Computed values

## bixbyite In2O3, defect pair of Mg substituting for In and Zr substituting for In, charge +1, spin 1/2, on the In site with 6 O at a mean 2.18 Å and the In site with 6 O at a mean 2.19 Å, about C1 symmetry, nucleus: In with 6 O at 2.12 to 2.29 Å, 2.29 Å from the atom with the most spin
DFT-HSE06 results
remark: the isotropic part lacks core polarization
principal ¹¹⁵In hyperfine value (smallest in size): -46.9 MHz
principal ¹¹⁵In hyperfine value (middle in size): -48.7 MHz
principal ¹¹⁵In hyperfine value (largest in size): -54.6 MHz